DFT results

one adsorbed copper atom on a dimerized Si(100)-(2×1) surface whose dimer atoms each carry a single hydrogen atom / HSE06//r2SCAN+rVV10 (remark: the same calculation in r2SCAN+rVV10 missed its lab check on barriers; the adatom is metastable, as it's lower once it enters or rearranges the surface; it may sink or react before it hops; may depend on the cell and k-mesh) / hopping barrier along the easiest diffusion direction 0.047 eV
CuS<sub>2</sub> [Pnnm, orthorhombic], r2SCAN-optimized geometry with lattice parameters c < a < b / HSE06 / mean Fermi velocity v<sub>F</sub> 7.40 ×10⁵ m/s
adsorption system SiOC(CF<sub>3</sub>)(CHC(CF<sub>3</sub>)(O)) on rhodium (111) / rev-vdW-DF2 / closest O(ads)–Rh(surf) contact 2.19 angstrom / closest C(ads)–Rh(surf) contact 2.08 angstrom / closest Si(ads)–Rh(surf) contact 2.25 angstrom / max. O-C bond length (adsorbate) 1.41 angstrom / maximum C–C bond distance in the adsorbate 1.53 angstrom / d(O–Si) in the adsorbate 1.68 angstrom
wurtzite GaN alloyed with Li and Hf at 2.08% and 4.17% of the cation sites, respectively, 0 GPa, Ga<sub>45</sub>Hf<sub>2</sub>LiN<sub>48</sub> quasirandom supercell, single configuration / PBEsol (remark: not checked against measurements) / piezoelectric coupling coefficient k<sub>t</sub>^2 2.1 %
MeCHO adsorbed on amorphous SiO2 with 4.1 F per nm², coverage 0.69 per nm², reacted: its O on 1 Si, 1 of its C on 1 O, inserted into a surface bond, and in the surface 1 Si-O bond opened / rev-vdW-DF2//r2SCAN+rVV10 (remark: not checked against measurements; one small patch, and a learned potential made the glass; the surface is metastable, as it has a lower form; other products may be lower) / E<sub>ads</sub> for reactive adsorption from the gas phase (negative if exothermic) -0.99 eV
Ni(tmeda) adsorbed on Ni-terminated δ-Ni2Si(100) (axes b < a < c), tmeda: tetramethylethylenediamine / rev-vdW-DF2 / closest Ni(ads)–Si(surf) contact 2.34 angstrom / shortest bond between an Ni atom of the adsorbate and an Ni atom of the surface 2.39 angstrom / closest N(ads)–Ni(surf) contact 2.08 angstrom / max. C-N bond length (adsorbate) 1.49 angstrom / C-C bond length of the adsorbed species 1.53 angstrom / d(Ni–N) in the adsorbate 2.04 angstrom
amorphous In-Ga oxide (In:Ga = 2:1), O atom (bonded to 2 In and 2 Ga at 1.86 to 2.44 Å), defect-free, quenched sample 2 / HSE06 on r2SCAN geometries (remark: such values missed their lab check; a learned potential made the glass) / C_Q(¹⁷O) 2.72 MHz
HfZrO4 [P21], interstitial C, an ordered alloy / DD-RSH-CAM / nearest-neighbor C-O distance (charge state +4) 1.25 angstrom / nearest-neighbor C-O distance (charge state +2) 1.28 angstrom / nearest-neighbor C-O distance (charge state +1) 1.34 angstrom / nearest-neighbor C-O distance (charge state 0) 1.28 angstrom / nearest-neighbor C-O distance (charge state -1) 1.38 angstrom / nearest-neighbor C-O distance (charge state -2) 1.44 angstrom